DFT results

At the DFT (PBEsol) level, Ga4PAsBiSb (No. 8) (2:2 superlattice) shows an enthalpy of formation of -0.12 eV/atom.
According to DFT (PBEsol), TaVCN (No. 156) has an enthalpy of formation of -0.76 eV/atom.
According to DFT (PBEsol), the sodium lithium aluminum sulfide NaLiAl2S4 (No. 156) (1:1 superlattice) (remark: doubtful: it includes the strain energy of another functional's geometry) has an enthalpy of formation of -1.04 eV/atom.
According to DFT (PBEsol), intermetallic TiWAl4 (No. 216) (remark: doubtful: it includes the strain energy of another functional's geometry) has an enthalpy of formation of -0.07 eV/atom.
According to PBE+D3(BJ), the titanium molybdenum sulfide TiMoS4 (No. 187) has an enthalpy of formation of -1.12 eV/atom.
According to r2SCAN meta-GGA, CaAlIn (P-4m2) (2 + 2 superlattice) has an enthalpy of formation of -0.39 eV/atom.
At the DFT (PBEsol) level, In6P5As (No. 8) shows an enthalpy of formation of -0.21 eV/atom.
At the rev-vdW-DF2 level, Ti2Ta2Si3Ge (Pm) (remark: doubtful: it includes the strain energy of another functional's geometry) shows an enthalpy of formation of -0.35 eV/atom.
According to DFT (PBEsol), GdYO3 (P3m1) has an enthalpy of formation of -3.60 eV/atom.
At the PW91 level, LaScO3 (lanthanum scandate) (No. 194) (remark: doubtful: it includes the strain energy of another functional's geometry) shows an enthalpy of formation of -3.60 eV/atom.
According to PBE+D3(BJ), BaSrCa2N2Cl2 (No. 160) (1:1 superlattice) (remark: doubtful: it includes the strain energy of another functional's geometry) has an enthalpy of formation of -1.81 eV/atom.
At the DFT (PBE) level, intermetallic HfIn (No. 62) (remark: doubtful: it includes the strain energy of another functional's geometry) shows an enthalpy of formation of 0.04 eV/atom.
At the revPBE level, ordered Mo0.5W0.5O3 (No. 225) (1:1 superlattice) shows an enthalpy of formation of -1.96 eV/atom.
At the rSCAN level, TaTiRu2Rh2Co2 (No. 47) (1:1 superlattice) (remark: doubtful: it includes the strain energy of another functional's geometry) shows an enthalpy of formation of -0.29 eV/atom.
At the TPSS level, alpha-ferrous sulfate (remark: doubtful: it includes the strain energy of another functional's geometry) shows an enthalpy of formation of -1.19 eV/atom. Measurements on FeSO4 (Cmcm) find a formation enthalpy of -928.85 kJ/mol (298 K).
At the rev-vdW-DF2 level, PdBr2 (palladium(II) bromide) (No. 15) shows an enthalpy of formation of -0.49 eV/atom. Measurements on PdBr2 (P21/c) find a formation enthalpy of -104.2 kJ/mol, or -0.36 eV/atom (298 K).